Calculated properties

When Cl₆CsHfRb (F4̄3m) is calculated with LDA (VWN) (remark: doubtful: it includes the strain energy of another functional's geometry), the E_mix (ref. Rb₂HfCl₆ and Cs₂HfCl₆, both R3̄) is 2.297 meV atom⁻¹. When Al₂Bi₃Ga₃Sb₂ (C2) is calculated with r2SCAN+D4, the E_mix (ref. Ga₃Al₂Sb₅ and Ga₃Al₂Bi₅, both C2) is 6.977 meV atom⁻¹. When BaMg₂O₃ (Immm) (at 4 GPa) is calculated with r2SCAN, the maximum first-shell Mg–neighbour separation r_max is 2.080 angstrom and the ΔV/V_0 is -3.105 %. When Lu₂SbTe (C2/m) is calculated with GAM, the N(E) within ~0.4 eV of E_F is 0.385 states/eV per atom. We ran PBEsol on Cd₂Te₅Zn₃ (I4̄m2) (+1.2% shear strain between [100] and [001]) and found that its lowest optical-branch frequency at the BZ center (negative for an imaginary mode) is 31.99 cm^-1. We ran HSE06 on Au₄Cu₂HfZn₄Zr (C2/m) and found that its formation enthalpy is -0.30 eV per atom. We ran PBEsol+U on Cs2MnCl4Br2 (I4/mmm) and found that its magnetic moment is 0.33 μB/atom. When Pb3Zn2SeTe4 (R3m) is calculated with PBEsol, the electron band mass is 0.47 mₑ. We ran HISS on CrB-type BNi (-3% uniaxial strain along [010]) (remark: without LO-TO splitting) and found that its maximum zone-center phonon frequency (no LO-TO splitting) is 832 cm^-1. We ran PBEsol on ScPdCu (Cmcm) (remark: without LO-TO splitting) and found that its maximum zone-center phonon frequency (no LO-TO splitting) is 246 cm^-1. When As₂Ba₂MnO₂Zn₂ (I4/mmm) (+1% biaxial strain in the (001) plane, other dimensions held) is calculated with r2SCAN, the lowest optical-branch frequency at the BZ center (negative for an imaginary mode) is 57.99 cm^-1. When Mg₂N₄SiSn (I4̄2m) (-3% uniaxial strain along [100]) is calculated with r2SCAN, the static dielectric constant ε_0 is 8.9. We ran DD-PBE0 on FIrS (P3m1) (at 6 GPa) and found that its calculated E_g (direct) is 2.804 eV. We ran SCAN on ReFeB2 (Amm2) (on the lattice of MnFeB2) and found that its magnetic moment is 0.46 μB/atom. We ran MACE-MPA-0 (machine-learned potential) on Hf2PdAl3 (R-3m) and found that its Hill-averaged shear modulus G_H is 80.66 GPa, its E_VRH is 201.9 GPa, its elastic tensor component C11 is 250.4 GPa, its elastic tensor component C12 is 80.12 GPa, its elastic tensor component C13 is 85.20 GPa and its elastic tensor component C33 is 220.4 GPa. When Cd₂Se₃Te₂Zn₃ (R3m) (-0.5% biaxial strain in the (11-20) plane) is calculated with r2SCAN, the a is 4.241 angstrom, the lattice parameter c is 52.32 angstrom, the mass density is 5.556 g/cm^3, the nearest-neighbor distance averaged over all atoms is 2.548 angstrom, the minimum distance from Te to its nearest neighbors is 2.616 angstrom and the maximum first-shell Te–neighbour separation r_max is 2.789 angstrom. We ran PBEsol on InGa2AlP4 (P-42m) (+1% biaxial strain in the (001) plane, other dimensions held) and found that its lowest optical-branch frequency at the BZ center (negative for an imaginary mode) is 80.22 cm^-1. When Cu₂PdZn₄ (I4/mmm) (on the lattice of Ir2PdZn4) is calculated with PBEsol, the N(E) within ~0.2 eV of E_F is 0.373 states/eV per atom. When Al₃Ca₃Ge₂Pd (P6̄2m) is calculated with LDA, the formation enthalpy is -0.73 eV per atom. We ran r2SCAN on GeV3C3Sn (Amm2) and found that its formation enthalpy is 0.35 eV per atom. We ran LDA on Al₄PdPt (P4/mmm) and found that its volume is 16.7 Å3/atom. When Al₆La₂Pd (P3̄m1) is calculated with PET-MAD-S 1.6 (machine-learned potential), the compression modulus is 64 GPa. We ran r2SCAN on Al₂C₄NbTi₅ (P3m1) and found that its N(E) within ~0.4 eV of E_F is 0.318 states/eV per atom. We ran r2SCAN on MgPb₂Sn₂Te₅ (R3m) and found that its calculated band gap is 0.50 eV. We ran LDA on IrPZr (F4̄3m) and found that its Hill-averaged shear modulus G_H is 65.54 GPa, its E_VRH is 176.6 GPa, its elastic tensor component C11 is 265.0 GPa, its elastic tensor component C12 is 156.6 GPa and its elastic tensor component C44 is 74.41 GPa. We ran r2SCAN on Al₅P₃Sb₂ (R3m) and found that its electron band mass is 0.36 mₑ. We ran SevenNet-l3i5+D3(BJ) (machine-learned potential) on Cl₂LiNa (I4̄2d) and found that its Hill-averaged shear modulus G_H is 4.71 GPa, its E_VRH is 13.19 GPa, its elastic tensor component C11 is 32.27 GPa, its elastic tensor component C12 is 22.84 GPa, its elastic tensor component C13 is 22.40 GPa and its elastic tensor component C33 is 20.84 GPa. We ran HISS+SOC on BiCa₂Rb₂Sb (P4mm) (-3% uniaxial strain along [100]) and found that its calculated band gap is 1.58 eV. When Cu₂InMg₃ (P4/mmm) (+0.75% biaxial strain in the (001) plane) is calculated with MS0, the volume is 17.5 Å3/atom. When AgI₆InNaY (R3) (-2% biaxial strain in the (0001) plane) is calculated with HSE06 (remark: without LO-TO splitting), the maximum zone-center phonon frequency (no LO-TO splitting) is 162 cm^-1. We ran r2SCAN on CoLa₃Sn (Pm3̄m) and found that its volume is 29.5 Å3/atom. We ran r2SCAN+D3(BJ)-ATM on α-PbO2-type GeO₂ and found that its calculated E_g (direct) is 2.882 eV. As measured, GeO2 (rutile, P42/mnm) has an optical gap of 5.35 eV (direct-allowed transition).